Simulation summary

Q: What does r2SCAN+rVV10 give for the reaction SnH2* → SnH* + H* (decomposition of an adsorbed fragment; the group's H moves to a surface Ge atom that is bonded to its site) bridging neighbouring atoms of two dimers in one row (Ge and Ge) on otherwise bare Si(001) 2×1 surface whose outermost layer is Ge (in-plane supercell area of 2.36 nm²) (remark: the reference surface relaxed to a lower form)?
A: The TS bond length of the new H-Ge bond is 2.16 Å, the TS bond length of the scissile Sn-H bond is 1.87 Å and the lower bound on the imaginary frequency of the transition state is 224 cm^-1.

Q: What does r2SCAN+rVV10 give for the reaction CH2CH(CH3)2* → H* + CH2C(CH3)2(g) (β-hydride elimination; the group's β H atom goes to the Ge atom that bore the alkyl) at the two atoms of one dimer (Ge-CH2CH(CH3)2 and Ge-H) on otherwise H-covered Ge(001)-2×1 (2.56 nm² cell)?
A: The d(H–Ge) at the TS (bond formed) is 1.68 Å, the TS bond length of the C–H bond that is cleaved is 1.99 Å, the transition-state interatomic distance of the Ge–C bond broken in the reaction, smaller of two values is 2.14 Å, the TS bond length of the longer of the two Ge–C bonds that are cleaved is 2.53 Å and the lower bound on the imaginary frequency of the transition state is 488 cm^-1.